Calculated properties

B1WC gives In4GaPAs4 in Cm a theoretical maximum bandgap in the neighbourhood of the Fermi energy of 0.357 eV and a theoretical HOMO-LUMO gap of 0.357 eV.